Relaxed structures from a DFT study of SiH2I2 adsorbed on Ni-terminated δ-Ni2Si(100) (axes b < a < c) precovered with 5.7 I per nm²

They can include metastable forms and reference structures, such as a clean host or a free molecule. Learned potentials proposed many of the starting structures, and made any amorphous part.

A slab (H2I8Ni48Si25), relaxed in rev-vdW-DF2 with the first 32 atoms held:
83
Lattice="10.2355 0 0 -0.551 10.2207 0 0 0 27.5" pbc="T T F"
Ni 0.311 1.679 6
Ni 7.85 4.234 6
Ni 5.154 6.789 6
Ni 2.457 9.344 6
Ni 4.737 0.949 6.646
Ni 2.041 3.504 6.646
Ni 9.58 6.059 6.646
Ni 6.883 8.614 6.646
Si 9.008 0.055 6.872
Si 6.311 2.61 6.872
Si 3.615 5.165 6.872
Si 0.918 7.72 6.872
Si 2.542 1.332 7.232
Si -0.155 3.887 7.232
Si 7.384 6.443 7.232
Si 4.687 8.998 7.232
Ni 8.507 2.226 7.459
Ni 5.81 4.782 7.459
Ni 3.114 7.337 7.459
Ni 0.417 9.892 7.459
Ni 6.777 0.401 8.104
Ni 4.081 2.956 8.104
Ni 1.384 5.511 8.104
Ni 8.923 8.067 8.104
Ni 0.762 2.154 8.508
Ni 8.3 4.709 8.508
Ni 5.604 7.264 8.508
Ni 2.907 9.819 8.508
Ni 9.268 0.329 9.154
Ni 6.571 2.884 9.154
Ni 3.874 5.439 9.154
Ni 1.178 7.994 9.154
Si 4.992 1.226 9.331
Si 2.297 3.773 9.322
Si 7.143 8.877 9.315
Si 9.832 6.331 9.359
Si 3.363 7.602 9.724
Si 8.742 2.476 9.764
Si 6.041 5.037 9.775
Si 0.66 10.142 9.763
Ni 2.788 1.592 9.919
Ni 0.097 4.161 9.919
Ni 7.627 6.691 9.941
Ni 4.938 9.266 9.884
Ni 7.2 0.856 10.607
Ni 4.506 3.423 10.604
Ni 1.865 5.985 10.617
Ni 9.347 8.52 10.593
Ni 0.352 1.724 10.99
Ni 7.896 4.269 10.987
Ni 5.123 6.833 11.046
Ni 2.513 9.36 11.032
Ni 4.723 0.932 11.584
Ni 2.026 3.494 11.573
Ni 6.855 8.575 11.551
Ni 9.561 6.024 11.662
Si 0.922 7.713 11.863
Si 8.961 0.016 11.985
Si 6.272 2.583 11.976
Si 3.59 5.166 12.013
Si 4.639 8.938 12.148
Si 2.515 1.315 12.233
Si -0.197 3.789 12.2
Ni 8.449 2.177 12.321
Ni 5.787 4.759 12.303
Si 7.38 6.422 12.272
Ni 0.387 9.873 12.288
Ni 3.054 7.333 12.571
Ni 6.712 0.249 13.049
Ni 4.028 2.916 13.039
Ni 8.876 8.097 13.033
Ni 1.325 5.429 13.056
H -0.265 5.506 13.268
H -0.075 7.98 14.315
I 1.465 0.418 14.656
I 8.994 2.839 14.674
I 6.374 5.412 14.675
Si 0.954 6.871 14.686
I 5.225 1.434 14.78
I 2.537 4.013 14.821
I 7.391 9.058 14.855
I 3.31 7.812 15.171
I -0.01 6.187 16.888

A slab (H2I8Ni48Si25), relaxed in rev-vdW-DF2 with the first 32 atoms held:
83
Lattice="10.2355 0 0 -0.551 10.2207 0 0 0 27.5" pbc="T T F"
Ni 0.311 1.679 6
Ni 7.85 4.234 6
Ni 5.154 6.789 6
Ni 2.457 9.344 6
Ni 4.737 0.949 6.646
Ni 2.041 3.504 6.646
Ni 9.58 6.059 6.646
Ni 6.883 8.614 6.646
Si 9.008 0.055 6.872
Si 6.311 2.61 6.872
Si 3.615 5.165 6.872
Si 0.918 7.72 6.872
Si 2.542 1.332 7.232
Si -0.155 3.887 7.232
Si 7.384 6.443 7.232
Si 4.687 8.998 7.232
Ni 8.507 2.226 7.459
Ni 5.81 4.782 7.459
Ni 3.114 7.337 7.459
Ni 0.417 9.892 7.459
Ni 6.777 0.401 8.104
Ni 4.081 2.956 8.104
Ni 1.384 5.511 8.104
Ni 8.923 8.067 8.104
Ni 0.762 2.154 8.508
Ni 8.3 4.709 8.508
Ni 5.604 7.264 8.508
Ni 2.907 9.819 8.508
Ni 9.268 0.329 9.154
Ni 6.571 2.884 9.154
Ni 3.874 5.439 9.154
Ni 1.178 7.994 9.154
Si 5.003 1.229 9.304
Si 2.307 3.785 9.299
Si 9.845 6.34 9.316
Si 7.15 8.891 9.313
Si 6.068 5.047 9.691
Si 0.656 10.151 9.739
Si 8.736 2.489 9.751
Si 3.361 7.578 9.759
Ni 2.799 1.605 9.884
Ni 0.091 4.15 9.874
Ni 7.638 6.702 9.905
Ni 4.939 9.257 9.873
Ni 7.221 0.89 10.632
Ni 1.842 5.978 10.63
Ni 9.372 8.547 10.629
Ni 4.576 3.478 10.671
Ni 0.267 1.65 11.06
Ni 7.756 4.202 11.11
Ni 5.133 6.67 11.099
Ni 2.414 9.308 11.054
Ni 4.686 0.894 11.51
Ni 2.007 3.457 11.507
Ni 9.554 6.003 11.536
Ni 6.83 8.55 11.526
Si 0.856 7.663 12.026
Si 8.378 10.206 12.027
Si 2.428 1.222 12.114
Si 6.227 2.545 12.067
Si 9.99 3.774 12.108
Si 3.574 5.078 12.076
Si 4.575 8.862 12.098
Si 7.301 6.329 12.157
Ni 8.433 2.151 12.5
Ni 3.035 7.253 12.485
Ni 0.335 9.832 12.5
Ni 5.8 4.718 12.772
Ni 6.593 0.21 13.006
Ni 3.91 2.764 13.023
Ni 1.257 5.316 13.035
Ni 8.78 7.909 13.038
H 5.276 5.44 14.019
I 4.694 0.865 14.592
I 6.968 8.734 14.648
I 2.187 3.61 14.724
I 9.757 6.204 14.664
Si 6.237 4.236 14.948
I 8.305 2.587 15.044
I 3.342 7.332 14.967
I 0.378 10.124 14.979
H 5.219 3.436 15.666
I 6.797 5.713 16.914

A slab (H2I8Ni48Si25), relaxed in rev-vdW-DF2 with the first 32 atoms held:
83
Lattice="10.2355 0 0 -0.551 10.2207 0 0 0 27.5" pbc="T T F"
Ni 0.311 1.679 6
Ni 7.85 4.234 6
Ni 5.154 6.789 6
Ni 2.457 9.344 6
Ni 4.737 0.949 6.646
Ni 2.041 3.504 6.646
Ni 9.58 6.059 6.646
Ni 6.883 8.614 6.646
Si 9.008 0.055 6.872
Si 6.311 2.61 6.872
Si 3.615 5.165 6.872
Si 0.918 7.72 6.872
Si 2.542 1.332 7.232
Si -0.155 3.887 7.232
Si 7.384 6.443 7.232
Si 4.687 8.998 7.232
Ni 8.507 2.226 7.459
Ni 5.81 4.782 7.459
Ni 3.114 7.337 7.459
Ni 0.417 9.892 7.459
Ni 6.777 0.401 8.104
Ni 4.081 2.956 8.104
Ni 1.384 5.511 8.104
Ni 8.923 8.067 8.104
Ni 0.762 2.154 8.508
Ni 8.3 4.709 8.508
Ni 5.604 7.264 8.508
Ni 2.907 9.819 8.508
Ni 9.268 0.329 9.154
Ni 6.571 2.884 9.154
Ni 3.874 5.439 9.154
Ni 1.178 7.994 9.154
Si 4.992 1.226 9.33
Si 2.297 3.773 9.322
Si 7.143 8.877 9.316
Si 9.832 6.331 9.36
Si 3.363 7.602 9.724
Si 8.742 2.476 9.764
Si 6.041 5.037 9.775
Si 0.66 10.142 9.763
Ni 2.788 1.592 9.919
Ni 0.097 4.16 9.918
Ni 7.627 6.691 9.941
Ni 4.938 9.266 9.884
Ni 7.2 0.856 10.606
Ni 4.506 3.423 10.604
Ni 1.865 5.985 10.617
Ni 9.347 8.52 10.593
Ni 0.352 1.724 10.99
Ni 7.896 4.27 10.987
Ni 5.124 6.833 11.046
Ni 2.514 9.361 11.032
Ni 4.724 0.932 11.583
Ni 2.027 3.494 11.572
Ni 6.856 8.574 11.552
Ni 9.562 6.024 11.664
Si 0.924 7.715 11.86
Si 8.961 0.016 11.985
Si 6.272 2.584 11.976
Si 3.59 5.166 12.013
Si 4.64 8.937 12.149
Si 2.516 1.315 12.233
Si -0.197 3.789 12.2
Ni 8.449 2.177 12.319
Ni 5.787 4.759 12.303
Si 7.38 6.421 12.272
Ni 0.388 9.874 12.288
Ni 3.054 7.332 12.57
Ni 6.713 0.249 13.049
Ni 4.028 2.915 13.039
Ni 8.878 8.096 13.034
Ni 1.324 5.427 13.056
H -0.262 5.527 13.275
H -0.077 7.976 14.315
I 1.465 0.416 14.657
I 8.998 2.843 14.671
I 6.376 5.413 14.675
Si 0.954 6.869 14.685
I 5.226 1.433 14.779
I 2.538 4.013 14.821
I 7.394 9.06 14.854
I 3.31 7.81 15.17
I -0.012 6.187 16.888

A slab (H2I8Ni48Si25), relaxed in rev-vdW-DF2 with the first 32 atoms held:
83
Lattice="10.2355 0 0 -0.551 10.2207 0 0 0 27.5" pbc="T T F"
Ni 0.311 1.679 6
Ni 7.85 4.234 6
Ni 5.154 6.789 6
Ni 2.457 9.344 6
Ni 4.737 0.949 6.646
Ni 2.041 3.504 6.646
Ni 9.58 6.059 6.646
Ni 6.883 8.614 6.646
Si 9.008 0.055 6.872
Si 6.311 2.61 6.872
Si 3.615 5.165 6.872
Si 0.918 7.72 6.872
Si 2.542 1.332 7.232
Si -0.155 3.887 7.232
Si 7.384 6.443 7.232
Si 4.687 8.998 7.232
Ni 8.507 2.226 7.459
Ni 5.81 4.782 7.459
Ni 3.114 7.337 7.459
Ni 0.417 9.892 7.459
Ni 6.777 0.401 8.104
Ni 4.081 2.956 8.104
Ni 1.384 5.511 8.104
Ni 8.923 8.067 8.104
Ni 0.762 2.154 8.508
Ni 8.3 4.709 8.508
Ni 5.604 7.264 8.508
Ni 2.907 9.819 8.508
Ni 9.268 0.329 9.154
Ni 6.571 2.884 9.154
Ni 3.874 5.439 9.154
Ni 1.178 7.994 9.154
Si 4.99 1.221 9.335
Si 9.838 6.326 9.328
Si 7.137 8.882 9.319
Si 2.299 3.774 9.374
Si 8.739 2.484 9.776
Si 6.03 5.024 9.796
Si 3.35 7.575 9.786
Si 0.655 10.141 9.775
Ni 2.784 1.587 9.94
Ni 0.087 4.148 9.93
Ni 7.626 6.696 9.898
Ni 4.935 9.249 9.908
Ni 7.199 0.869 10.569
Ni 4.486 3.415 10.605
Ni 1.841 5.943 10.584
Ni 9.355 8.515 10.592
Ni 0.341 1.726 10.987
Ni 7.884 4.285 11.006
Ni 5.204 6.849 11.003
Ni 2.506 9.376 10.997
Ni 4.726 0.88 11.578
Ni 1.99 3.46 11.637
Ni 9.521 6.057 11.567
Ni 6.89 8.573 11.562
Si 8.985 0.033 11.967
Si 0.89 7.679 11.988
Si 6.241 2.54 12.077
Si 3.507 5.052 12.226
Si 7.35 6.423 12.24
Si 2.552 1.323 12.3
Ni 8.463 2.208 12.302
Si -0.177 3.871 12.274
Ni 5.752 4.751 12.294
Ni 3.094 7.282 12.309
Si 4.678 8.976 12.256
Ni 0.397 9.866 12.269
Ni 6.799 0.329 12.955
Ni 4.095 2.88 12.986
Ni 1.284 5.518 12.969
Ni 8.89 8.042 13.076
I 1.435 0.28 14.64
I 6.421 5.515 14.619
I 8.961 2.818 14.692
I 3.671 8.079 14.651
I -0.016 6.572 14.875
I 7.342 9.292 14.857
H 1.6 3.485 15.074
I 4.58 2.3 15.456
H 3.301 5.261 15.63
Si 2.722 3.927 15.935
I 2.02 3.843 18.287

A slab (H2I8Ni48Si25), relaxed in rev-vdW-DF2 with the first 32 atoms held:
83
Lattice="10.2355 0 0 -0.551 10.2207 0 0 0 27.5" pbc="T T F"
Ni 0.311 1.679 6
Ni 7.85 4.234 6
Ni 5.154 6.789 6
Ni 2.457 9.344 6
Ni 4.737 0.949 6.646
Ni 2.041 3.504 6.646
Ni 9.58 6.059 6.646
Ni 6.883 8.614 6.646
Si 9.008 0.055 6.872
Si 6.311 2.61 6.872
Si 3.615 5.165 6.872
Si 0.918 7.72 6.872
Si 2.542 1.332 7.232
Si -0.155 3.887 7.232
Si 7.384 6.443 7.232
Si 4.687 8.998 7.232
Ni 8.507 2.226 7.459
Ni 5.81 4.782 7.459
Ni 3.114 7.337 7.459
Ni 0.417 9.892 7.459
Ni 6.777 0.401 8.104
Ni 4.081 2.956 8.104
Ni 1.384 5.511 8.104
Ni 8.923 8.067 8.104
Ni 0.762 2.154 8.508
Ni 8.3 4.709 8.508
Ni 5.604 7.264 8.508
Ni 2.907 9.819 8.508
Ni 9.268 0.329 9.154
Ni 6.571 2.884 9.154
Ni 3.874 5.439 9.154
Ni 1.178 7.994 9.154
Si 4.993 1.215 9.326
Si 2.293 3.774 9.328
Si 9.843 6.321 9.312
Si 7.13 8.891 9.318
Si 0.652 10.141 9.743
Si 8.755 2.468 9.781
Si 6.051 5.034 9.769
Si 3.343 7.598 9.779
Ni 2.786 1.59 9.901
Ni 0.086 4.126 9.946
Ni 7.644 6.716 9.873
Ni 4.914 9.252 9.949
Ni 7.199 0.845 10.57
Ni 4.515 3.414 10.586
Ni 1.798 5.958 10.562
Ni 9.378 8.542 10.629
Ni 0.376 1.65 11.046
Ni 7.868 4.278 11.002
Ni 5.21 6.813 11
Ni 2.423 9.415 11.045
Ni 9.555 6.02 11.545
Ni 4.686 0.948 11.573
Ni 2.039 3.445 11.574
Ni 6.859 8.583 11.556
Si 6.275 2.556 12.026
Si 3.558 5.125 12.016
Si 0.86 7.639 12.099
Si 8.381 10.211 12.064
Ni 8.505 2.217 12.248
Si 7.361 6.407 12.167
Ni 3.104 7.332 12.216
Si 2.509 1.29 12.26
Si -0.101 3.918 12.322
Si 4.726 9.056 12.322
Ni 5.797 4.771 12.359
Ni 0.356 9.829 12.524
Ni 6.785 0.446 12.965
Ni 1.421 5.521 12.951
Ni 8.903 7.99 13.03
Ni 4.111 3 13.056
H 1.258 0.088 13.954
I 3.808 8.041 14.54
I 9.124 3.023 14.575
Si 9.696 9.378 14.662
I 5.466 4.463 14.799
I 2.967 1.812 14.946
H 9.273 0.17 15.133
I 7.968 7.163 15.204
I 6.567 0.549 15.437
I 1.482 5.411 15.415
I 0.779 9.068 16.761

A slab (H2I8Ni48Si25), relaxed in rev-vdW-DF2 with the first 32 atoms held:
83
Lattice="10.2355 0 0 -0.551 10.2207 0 0 0 27.5" pbc="T T F"
Ni 0.311 1.679 6
Ni 7.85 4.234 6
Ni 5.154 6.789 6
Ni 2.457 9.344 6
Ni 4.737 0.949 6.646
Ni 2.041 3.504 6.646
Ni 9.58 6.059 6.646
Ni 6.883 8.614 6.646
Si 9.008 0.055 6.872
Si 6.311 2.61 6.872
Si 3.615 5.165 6.872
Si 0.918 7.72 6.872
Si 2.542 1.332 7.232
Si -0.155 3.887 7.232
Si 7.384 6.443 7.232
Si 4.687 8.998 7.232
Ni 8.507 2.226 7.459
Ni 5.81 4.782 7.459
Ni 3.114 7.337 7.459
Ni 0.417 9.892 7.459
Ni 6.777 0.401 8.104
Ni 4.081 2.956 8.104
Ni 1.384 5.511 8.104
Ni 8.923 8.067 8.104
Ni 0.762 2.154 8.508
Ni 8.3 4.709 8.508
Ni 5.604 7.264 8.508
Ni 2.907 9.819 8.508
Ni 9.268 0.329 9.154
Ni 6.571 2.884 9.154
Ni 3.874 5.439 9.154
Ni 1.178 7.994 9.154
Si 4.995 1.219 9.331
Si 2.296 3.772 9.306
Si 9.832 6.326 9.311
Si 7.135 8.884 9.308
Si 8.741 2.472 9.791
Si 6.041 5.028 9.792
Si 3.354 7.597 9.77
Si 0.667 10.146 9.771
Ni 2.787 1.593 9.912
Ni 0.085 4.142 9.903
Ni 7.623 6.696 9.906
Ni 4.934 9.254 9.918
Ni 7.188 0.862 10.581
Ni 4.518 3.389 10.588
Ni 1.822 5.973 10.551
Ni 9.361 8.53 10.552
Ni 0.348 1.678 11.036
Ni 7.903 4.292 10.993
Ni 5.152 6.828 11.038
Ni 2.449 9.332 11.078
Ni 1.993 3.489 11.538
Ni 6.871 8.571 11.543
Ni 4.686 0.889 11.556
Ni 9.563 6.046 11.567
Si 8.959 0.001 12.024
Si 3.559 5.104 12.034
Si 0.866 7.665 12.039
Si 6.213 2.51 12.146
Si 2.495 1.313 12.245
Ni 8.463 2.206 12.285
Si -0.166 3.91 12.259
Ni 5.788 4.738 12.287
Si 7.405 6.438 12.264
Si 4.673 8.944 12.264
Ni 3.094 7.311 12.419
Ni 0.401 9.873 12.424
Ni 6.762 0.339 12.933
Ni 4.005 2.923 12.942
Ni 1.383 5.506 12.959
Ni 8.922 8.075 12.962
I 9.279 2.893 14.603
I 6.46 5.583 14.599
I 2.575 6.612 14.865
I -0.27 9.329 14.873
I 3.145 2.226 15.131
I 5.445 9.586 15.051
I 9.345 5.95 17.518
I 6.523 2.99 17.74
H 9.742 2.784 18.062
Si 8.725 3.779 18.495
H 8.691 3.928 19.972

A slab (H2I8Ni48Si25), relaxed in rev-vdW-DF2 with the first 32 atoms held:
83
Lattice="10.2355 0 0 -0.551 10.2207 0 0 0 27.5" pbc="T T F"
Ni 0.311 1.679 6
Ni 7.85 4.234 6
Ni 5.154 6.789 6
Ni 2.457 9.344 6
Ni 4.737 0.949 6.646
Ni 2.041 3.504 6.646
Ni 9.58 6.059 6.646
Ni 6.883 8.614 6.646
Si 9.008 0.055 6.872
Si 6.311 2.61 6.872
Si 3.615 5.165 6.872
Si 0.918 7.72 6.872
Si 2.542 1.332 7.232
Si -0.155 3.887 7.232
Si 7.384 6.443 7.232
Si 4.687 8.998 7.232
Ni 8.507 2.226 7.459
Ni 5.81 4.782 7.459
Ni 3.114 7.337 7.459
Ni 0.417 9.892 7.459
Ni 6.777 0.401 8.104
Ni 4.081 2.956 8.104
Ni 1.384 5.511 8.104
Ni 8.923 8.067 8.104
Ni 0.762 2.154 8.508
Ni 8.3 4.709 8.508
Ni 5.604 7.264 8.508
Ni 2.907 9.819 8.508
Ni 9.268 0.329 9.154
Ni 6.571 2.884 9.154
Ni 3.874 5.439 9.154
Ni 1.178 7.994 9.154
Si 5.003 1.219 9.347
Si 2.292 3.782 9.308
Si 7.141 8.878 9.328
Si 9.833 6.328 9.364
Si 8.738 2.472 9.774
Si 6.037 5.022 9.776
Si 3.344 7.583 9.785
Si 0.657 10.138 9.775
Ni 2.796 1.593 9.889
Ni 0.085 4.14 9.93
Ni 7.611 6.683 9.941
Ni 4.932 9.258 9.913
Ni 9.333 8.477 10.534
Ni 7.213 0.853 10.609
Ni 4.516 3.391 10.613
Ni 1.781 6 10.573
Ni 0.344 1.735 11.019
Ni 7.883 4.267 10.996
Ni 5.186 6.831 11.007
Ni 2.54 9.402 11.008
Ni 2.024 3.466 11.526
Ni 4.745 0.939 11.609
Ni 9.542 6.023 11.629
Ni 6.833 8.579 11.564
Si 8.981 0.009 11.999
Si 6.292 2.581 12.014
Si 3.567 5.128 11.978
Si 2.502 1.291 12.178
Si 0.815 7.625 12.211
Si 4.661 8.955 12.246
Ni 0.412 9.847 12.173
Ni 8.482 2.191 12.319
Si -0.192 3.897 12.282
Ni 5.774 4.751 12.305
Si 7.404 6.422 12.306
Ni 3.052 7.307 12.298
Ni 8.881 8.115 12.942
Ni 1.399 5.425 12.966
Ni 6.772 0.299 13.077
Ni 3.946 2.907 13.068
I 9.189 2.723 14.693
I 6.405 5.439 14.655
I 3.484 8.055 14.677
I 5.23 1.488 14.782
I 2.491 4.135 14.847
I 7.619 9.157 14.867
H 0.403 9.88 16.626
I 0.037 6.669 16.907
Si 0.57 8.919 17.751
I 2.881 9.088 18.571
H -0.343 9.212 18.889

A slab (I6Ni48Si24), relaxed in rev-vdW-DF2 with the first 32 atoms held:
78
Lattice="10.2355 0 0 -0.551 10.2207 0 0 0 27.5" pbc="T T F"
Ni 0.311 1.679 6
Ni 7.85 4.234 6
Ni 5.154 6.789 6
Ni 2.457 9.344 6
Ni 4.737 0.949 6.646
Ni 2.041 3.504 6.646
Ni 9.58 6.059 6.646
Ni 6.883 8.614 6.646
Si 9.008 0.055 6.872
Si 6.311 2.61 6.872
Si 3.615 5.165 6.872
Si 0.918 7.72 6.872
Si 2.542 1.332 7.232
Si -0.155 3.887 7.232
Si 7.384 6.443 7.232
Si 4.687 8.998 7.232
Ni 8.507 2.226 7.459
Ni 5.81 4.782 7.459
Ni 3.114 7.337 7.459
Ni 0.417 9.892 7.459
Ni 6.777 0.401 8.104
Ni 4.081 2.956 8.104
Ni 1.384 5.511 8.104
Ni 8.923 8.067 8.104
Ni 0.762 2.154 8.508
Ni 8.3 4.709 8.508
Ni 5.604 7.264 8.508
Ni 2.907 9.819 8.508
Ni 9.268 0.329 9.154
Ni 6.571 2.884 9.154
Ni 3.874 5.439 9.154
Ni 1.178 7.994 9.154
Si 4.987 1.213 9.335
Si 2.302 3.766 9.327
Si 9.836 6.33 9.3
Si 7.131 8.889 9.327
Si 8.748 2.475 9.764
Si 6.045 5.035 9.763
Si 3.341 7.582 9.77
Si 0.649 10.132 9.77
Ni 2.778 1.576 9.928
Ni 0.097 4.148 9.893
Ni 7.631 6.708 9.893
Ni 4.918 9.247 9.927
Ni 7.176 0.844 10.569
Ni 4.501 3.379 10.569
Ni 1.831 5.949 10.61
Ni 9.335 8.537 10.609
Ni 0.388 1.715 11.025
Ni 7.916 4.303 11.044
Ni 5.185 6.867 11.025
Ni 2.508 9.398 11.008
Ni 9.592 6.072 11.535
Ni 4.723 0.934 11.602
Ni 2.056 3.474 11.579
Ni 6.852 8.628 11.579
Si 8.975 0.031 12.001
Si 6.294 2.591 11.98
Si 3.593 5.131 12.002
Si 0.893 7.695 11.969
Ni 8.501 2.215 12.196
Si -0.17 3.844 12.165
Ni 5.8 4.775 12.196
Si 7.341 6.426 12.164
Si 2.55 1.298 12.277
Ni 3.073 7.303 12.317
Si 4.652 9.005 12.275
Ni 0.384 9.85 12.318
Ni 6.779 0.41 13.034
Ni 4.09 2.958 13.034
Ni 1.282 5.41 13.049
Ni 8.828 7.958 13.048
I 1.491 0.37 14.677
I 3.767 7.909 14.678
I 5.609 1.868 14.84
I 2.611 4.098 14.81
I 9.835 6.327 14.757
I 7.441 9.208 14.808
